1. substitutional Cl on Ti sites at the (113) twin boundary of C54-TiSi2, substituting on the most compressed Ti site, one solute atom per 0.72 nm², with a the shortest axis and c the longest: r²SCAN (remark: not checked against measurements; the solute relaxes over 1 Å off that site) segregation energy from substitutional solution in the TiSi2 bulk (negative when the solute is bound) -1.01 eV
2. Si substituting for Ti at the coincidence interface of C54 TiSi2(001) with Ti-terminated TiN(111), substituting on the most compressed Ti site, one antisite atom per 1.38 nm², matched at 7:19 surface cells, rotated by 4.2°, TiN strained by -3.1% and -3.6%, with a the shortest axis and c the longest: r²SCAN (remark: not checked against measurements; an idealized interface, with no sites tried inside the TiN; the host has moments that may be an artifact; the interface was relaxed in a higher electronic state) segregation energy from substitutional solution in the TiSi2 bulk (negative when the solute is bound) -0.93 eV
3. B substituting for Si at the coincidence interface of C54 TiSi2(001) with Si-terminated 3C-SiC(111), one solute atom per 0.59 nm², matched at 3:7 surface cells, rotated by 10.7°, SiC strained by 1.6% and 1%, with a the shortest axis and c the longest: GGA-PBEsol (remark: not checked against measurements; an idealized interface, with no sites tried inside the SiC) segregation energy at the most stable site, relative to a substitutional site in bulk TiSi2 (negative = favorable segregation) -0.73 eV
4. S substituting for Ti at the coincidence interface of C54 TiSi2(001) with two sheets of graphene, substituting on the most open Ti site, one solute atom per 0.59 nm², matched at 1:4 surface cells, rotated by 0.1°, graphene strained by -2.8% and -3.4%, with a the shortest axis and c the longest: r²SCAN+rVV10 (remark: not checked against measurements; an idealized interface, with no sites tried inside the graphene; the solute relaxes over 1 Å off that site) segregation energy from substitutional solution in the TiSi2 bulk (negative when the solute is bound) -2.68 eV
5. Cl substituting for Ti at the metastable form of the coincidence interface of C54 TiSi2(001) with N-terminated wurtzite AlN(000-1), substituting on the most compressed Ti site, one solute atom per 0.79 nm², matched at 4:9 surface cells, rotated by 0.1°, AlN strained by 2.5% and 1.9%, with a the shortest axis and c the longest: r²SCAN (remark: not checked against measurements; an idealized interface, with no sites tried inside the AlN; the clean interface may be only metastable; the solute relaxes over 1 Å off that site) segregation energy from substitutional solution in the TiSi2 bulk (negative when the solute is bound) -3.98 eV
6. S substituting for Si at the coincidence interface of C54 TiSi2(001) with bcc Ta(110), substituting on the most compressed Si site, one solute atom per 1.18 nm², matched at 6:15 surface cells, rotated by 10.7°, Ta strained by 1.6% and 0.2%, with a the shortest axis and c the longest: r²SCAN (remark: not checked against measurements; an idealized interface, with no sites tried inside the Ta) segregation energy from substitutional solution in the TiSi2 bulk (negative when the solute is bound) -0.25 eV